Simulation summary

According to DFT (PBE), rhombohedral AgNaBr<sub>2</sub> (R-3m) (remark: doubtful: it includes the strain energy of another functional's geometry) has a ΔE<sub>f</sub> of -1.00 eV/atom.
At the DFT (r2SCAN) level, LaAuCoGe2 (I-4m2) (remark: doubtful: it includes the strain energy of another functional's geometry) shows a ΔE<sub>f</sub> of -0.58 eV/atom.
At the SevenNet-l3i5 (machine-learned potential) level, Cd2GaNbO6 (P4/mmm) shows a ΔE<sub>f</sub> of -1.58 eV/atom.
According to DFT (PBEsol), TaNbAs2 (Pmm2) has a ΔE<sub>f</sub> of -0.67 eV/atom.
At the vdW-DF2 level, cubic PbSnHfTiO<sub>6</sub> (F-43m) (remark: doubtful: it includes the strain energy of another functional's geometry) shows a ΔE<sub>f</sub> of -2.65 eV/atom.
At the PET-MAD-S 1.6 (machine-learned potential) level, Cd4SSe2Te (Pm) shows a ΔE<sub>f</sub> of -0.71 eV/atom.
According to DFT (PBE), Hf2Ni3Si4 (Cmce) has a ΔE<sub>f</sub> of -0.75 eV/atom.
According to DFT (LDA), trigonal ScGe<sub>2</sub>SbTe<sub>5</sub> (P3m1) (remark: doubtful: it includes the strain energy of another functional's geometry) has a ΔE<sub>f</sub> of -0.39 eV/atom.